{"formula": "tetragonal LaCo2B2", "sg": "I4/mmm", "case": "biaxial ε_∥ = -2%, (001) plane", "xc": "PBEsol", "V/N [Å³ per atom]": 12.5}
{"formula": "SrGaAlTe4", "sg": "P4/nbm", "xc": "r2SCAN+D3(BJ)-ATM", "harmonic mean of the directional hole effective masses [mₑ]": 0.551}
{"formula": "monoclinic AgAl2O3Cl", "sg": "Cm", "xc": "optB88-vdW", "electron effective mass m* [mₑ]": 0.37}
{"formula": "CaCdAsH", "sg": "P63mc", "case": "+1.5% uniaxial strain along [11-20], other dimensions held", "xc": "HSE06", "computed E_g^dir [eV]": 1.805, "elastic strain energy [meV/atom]": 1.324, "axial stress under uniaxial loading (tensile positive) [GPa]": 1.439}